First-principles data

- InAs/Zn0.5Cd0.5Se0.5625Te0.4375 on GaSb(110): HSE06+SOC valence band lineup (InAs measured from Zn0.5Cd0.5Se0.5625Te0.4375) 0.469 eV, calculated band gap Eg of InAs 0.253 eV, calculated band gap Eg of Zn0.5Cd0.5Se0.5625Te0.4375 1.42 eV